Computed values

tetragonal SnZrSr2O6 (P4/mmm) was studied in DFT (PBE), where its calculated lowest direct band-gap energy E_dir equals 3.471 eV. Within r2SCAN+rVV10, tetragonal ZrHfSr2O6 (P4/mmm) (remark: doubtful: it includes the strain energy of another functional's geometry) is found to have a formation energy of -3.6 eV atom⁻¹. Within DFT (PBE), TiAg (Pm-3m) (on the lattice of LuAg) is found to have an average nearest-neighbour interatomic distance of 3.085 Å and an average distance from the Ti site to its 8 nearest neighbors of 3.085 Å. Within DFT (PBEsol), rhombohedral CrTa4C5 (R-3m) (-0.5% (10-10) biaxial strain) is found to have a magnetic moment of 0.2 μB/atom. monoclinic NiPtGeSi (Pm) (+3% biaxial strain parallel to (100), zero out-of-plane strain) was studied in DFT (PBEsol), where its DOS near E_F (about ±0.2 eV) equals 0.309 states/eV per atom, its energy relative to the unstrained structure equals 25.81 meV per atom and its average in-plane stress (tensile positive) equals 9.128 GPa. VCo3N (Pm-3m) was studied in PET-OMat-S (machine-learned potential), where its volume equals 11 Å³ per atom. monoclinic HfSeTe (P21/m) was studied in DFT (r2SCAN) (remark: doubtful: it includes the strain energy of another functional's geometry), where its relative energy vs. P3m1 ordering equals -1.862 meV per atom. Within MACE-MPA-0 (machine-learned potential), monoclinic GaIn3Sc4N8 (Pm) is found to have a VRH shear modulus G of 99.30 GPa, a Hill Young's modulus E_H of 250.2 GPa, an isotropic Poisson ratio (VRH) of 0.260, a polycrystalline longitudinal sound velocity of 7.040 km/s, a polycrystalline transverse sound velocity of 4.009 km/s and a Debye temperature (elastic) of 581.7 K. Within MACE-MPA-0 (machine-learned potential), tetragonal CrNbCSi (P4/mmm) is found to have a bulk modulus of 125 GPa. W3SnS4Te4 (P3m1) was studied in DFT-LDA, where its DOS near E_F (about ±0.4 eV) equals 0.196 states/eV per atom. Within SevenNet-l3i5 (machine-learned potential), cubic RuVSi (F-43m) is found to have a formation energy of -0.5 eV atom⁻¹. monoclinic Mg2GeSiN4 (Pc) (+3.6% uniaxial strain parallel to [100]) was studied in DFT (PBEsol), where its hole effective mass (harmonic mean over directions) equals 1.786 mₑ and its uniaxial stress (tension positive) equals 9.525 GPa. Within DFT (PBE), hexagonal ordered Si0.5Sn0.5 (P63mc) (+1% biaxial strain parallel to (0001), zero out-of-plane strain) (remark: doubtful) is found to have an average in-plane stress (tensile positive) of 1.482 GPa. Within DFT (PBE), hexagonal InRhLa (P-62m) is found to have an a-axis lattice constant of 7.694 Å, a cell length c of 4.144 Å, a crystal density of 8.362 g/cm^3 and an average nearest-neighbour interatomic distance of 2.943 Å. As measured, InRhLa (P-62m) has a = 7.61, c = 4.129 Å (Fe2P type). NbWTe4 (P-6m2) (-1% biaxial strain in the (0001) plane) was studied in rev-vdW-DF2, where its volume equals 26 Å³ per atom. Within PBE+U, Gd3Co6Ge2 (Im-3m) is found to have a maximum atom-resolved spin moment of 7.010 μ_B.